Simulation summary

Mg-substituted polar orthorhombic HfO2 with Mg on 3.12% of cation sites and 1.56% of the O sites vacant to compensate it, (111) film at -2% biaxial strain, one quasi-random Hf31MgO63 cell, uniform polarization reversal through the tetragonal structure
functional: r²SCAN
remark: the same calculation in r2SCAN+rVV10 missed its lab check; real films switch at far lower fields
intrinsic coercive field from the maximum slope of the switching path, forward: 13.5 MV/cm
intrinsic switching field from the maximum slope of the energy path, backward: 10.7 MV/cm

polar orthorhombic (Pca21) Hf0.5Zr0.5O2 with Al on 6.25% of the cation sites, compensating vacancies on 1.56% of the O sites and uncompensated vacancies on 3.12% of the O sites, stress-free, one quasi-random Hf15Zr15Al2O61 cell, uniform polarization reversal through the tetragonal structure
functional: DFT-LDA
remark: the same calculation in r2SCAN+rVV10 missed its lab check; real films switch at far lower fields
intrinsic coercive field from the maximum slope of the switching path, forward: 11.0 MV/cm
intrinsic switching field from the maximum slope of the energy path, backward: 4.5 MV/cm

polar orthorhombic Hf0.5Zr0.5O2 whose cation sites are 6.25% Gd and 3.12% Ti, with 1.56% of the O sites vacant to compensate, stress-free, one quasi-random Zr15Hf14Gd2TiO63 cell, uniform polarization reversal through the tetragonal structure
functional: r²SCAN
remark: the same calculation in r2SCAN+rVV10 missed its lab check; real films switch at far lower fields
intrinsic coercive field from the maximum slope of the switching path, forward: 9.2 MV/cm
intrinsic switching field from the maximum slope of the energy path, backward: 8.7 MV/cm

polar orthorhombic (Pca21) ZrO2 with Sc on 6.25% of the cation sites and compensating vacancies on 1.56% of the O sites, (001) film at -2% biaxial strain, one quasi-random Zr30Sc2O63 cell, uniform polarization reversal through the tetragonal structure
functional: r²SCAN
remark: the same calculation in r2SCAN+rVV10 missed its lab check; real films switch at far lower fields
intrinsic coercive field from the maximum slope of the switching path, forward: 8.4 MV/cm
intrinsic switching field from the maximum slope of the energy path, backward: 8.0 MV/cm

Ga-substituted polar orthorhombic Hf0.5Zr0.5O2 with Ga on 6.25% of cation sites and 1.56% of the O sites vacant to compensate it, stress-free, one quasi-random Hf15Zr15Ga2O63 cell, uniform polarization reversal with the polar and spacer layers swapping roles
functional: r2SCAN+rVV10
remark: this method missed its lab check; real films switch at far lower fields
intrinsic coercive field from the maximum slope of the switching path, forward: 8.9 MV/cm
intrinsic switching field from the maximum slope of the energy path, backward: 6.6 MV/cm

polar orthorhombic (Pca21) Hf0.5Zr0.5O2 with Ti on 6.25% of the cation sites, (111) film at +2% biaxial strain, one quasi-random Hf15Zr15Ti2O64 cell, uniform polarization reversal through the tetragonal structure
functional: GGA-PBEsol
remark: the same calculation in r2SCAN+rVV10 missed its lab check; real films switch at far lower fields
intrinsic coercive field from the maximum slope of the switching path, forward: 10.1 MV/cm
intrinsic switching field from the maximum slope of the energy path, backward: 9.8 MV/cm

Mg-substituted polar orthorhombic Hf0.5Zr0.5O2 with Mg on 3.12% of cation sites and 1.56% of the O sites vacant to compensate it, (001) film at -3% biaxial strain, one quasi-random Zr16Hf15MgO63 cell, uniform polarization reversal with the polar and spacer layers swapping roles
functional: GGA-PBEsol
remark: the same calculation in r2SCAN+rVV10 missed its lab check; real films switch at far lower fields
intrinsic coercive field from the maximum slope of the switching path, forward: 11.3 MV/cm
intrinsic switching field from the maximum slope of the energy path, backward: 10.4 MV/cm

wz-AlN:Sr,Sn with 4.17% Sr and 4.17% Sn as percentages of all cation sites, stress-free, one quasi-random Al44Sr2Sn2N48 cell, uniform polarization reversal through the layered hexagonal structure
functional: r2SCAN+rVV10
remark: this method missed its lab check; real films switch at far lower fields
intrinsic coercive field from the maximum slope of the switching path, forward: 32.1 MV/cm
intrinsic switching field from the maximum slope of the energy path, backward: 32.7 MV/cm

Pca2₁ HfO2 with Ga on 12.5% and Nb on 12.5% of the cation sites, stress-free, one quasi-random Hf24Ga4Nb4O64 cell, uniform polarization reversal with oxygen crossing the cation planes, through Pbcm
functional: r2SCAN+rVV10
remark: this method missed its lab check; real films switch at far lower fields
intrinsic coercive field from the maximum slope of the switching path, forward: 14.0 MV/cm
intrinsic switching field from the maximum slope of the energy path, backward: 14.5 MV/cm

Sr-substituted polar orthorhombic HfO2 with Sr on 3.12% of cation sites and 1.56% of the O sites vacant to compensate it, (001) film at +1% biaxial strain, one quasi-random Hf31SrO63 cell, uniform polarization reversal with the polar and spacer layers swapping roles
functional: r2SCAN+rVV10
remark: this method missed its lab check; real films switch at far lower fields
intrinsic coercive field from the maximum slope of the switching path, forward: 19.0 MV/cm
intrinsic switching field from the maximum slope of the energy path, backward: 13.4 MV/cm

Ba-substituted polar orthorhombic HfO2 with Ba on 9.38% of cation sites and 4.69% of the O sites vacant to compensate it, stress-free, one quasi-random Hf29Ba3O61 cell, uniform polarization reversal with oxygen crossing the cation planes, through Pbcm
functional: r²SCAN
remark: the same calculation in r2SCAN+rVV10 missed its lab check; a more distorted form of the stress-free polar phase is lower; includes an atom's hop to another site; real films switch at far lower fields
intrinsic coercive field from the maximum slope of the switching path, forward: 19.4 MV/cm
intrinsic switching field from the maximum slope of the energy path, backward: 19.1 MV/cm

polar orthorhombic ZrO2 whose cation sites are 6.25% Gd and 3.12% Si, with 1.56% of the O sites vacant to compensate, stress-free, one quasi-random Zr29Gd2SiO63 cell, uniform polarization reversal through the tetragonal structure
functional: DFT-LDA
remark: the same calculation in r2SCAN+rVV10 missed its lab check; real films switch at far lower fields
intrinsic coercive field from the maximum slope of the switching path, forward: 12.5 MV/cm
intrinsic switching field from the maximum slope of the energy path, backward: 9.8 MV/cm

Gd-substituted polar orthorhombic Hf0.5Zr0.5O2 with Gd on 6.25% of cation sites and 1.56% of the O sites vacant to compensate it, (001) film at -3% biaxial strain, one quasi-random Hf15Zr15Gd2O63 cell, uniform polarization reversal with the polar and spacer layers swapping roles
functional: r2SCAN+rVV10
remark: this method missed its lab check; real films switch at far lower fields
intrinsic coercive field from the maximum slope of the switching path, forward: 11.5 MV/cm
intrinsic switching field from the maximum slope of the energy path, backward: 7.8 MV/cm

Fe-substituted polar orthorhombic Hf0.5Zr0.5O2 with Fe on 12.5% of cation sites and 3.12% of the O sites vacant to compensate it, stress-free, one quasi-random Hf14Zr14Fe4O62 cell, uniform polarization reversal with the polar and spacer layers swapping roles
functional: r2SCAN+rVV10
remark: this method missed its lab check; an electronic state is unsure; real films switch at far lower fields
intrinsic coercive field from the maximum slope of the switching path, forward: 13.1 MV/cm
intrinsic switching field from the maximum slope of the energy path, backward: 8.9 MV/cm

ZrO2 (polar orthorhombic, No. 29) doped with La on 3.12% of cation sites and F on 1.56% of anion sites, stress-free, one quasi-random Zr31LaO63F cell, uniform polarization reversal with oxygen crossing the cation planes, through Pbcm
functional: r²SCAN
remark: the same calculation in r2SCAN+rVV10 missed its lab check; real films switch at far lower fields
intrinsic coercive field from the maximum slope of the switching path, forward: 14.1 MV/cm
intrinsic switching field from the maximum slope of the energy path, backward: 14.1 MV/cm

polar orthorhombic (Pca21) HfO2 with uncompensated vacancies on 1.56% of the O sites, (001) film at +2% biaxial strain, Hf32O63 cell, uniform polarization reversal with the polar and spacer layers swapping roles
functional: DFT-LDA
remark: the same calculation in r2SCAN+rVV10 missed its lab check; real films switch at far lower fields
intrinsic coercive field from the maximum slope of the switching path, forward: 33.2 MV/cm
intrinsic switching field from the maximum slope of the energy path, backward: 27.5 MV/cm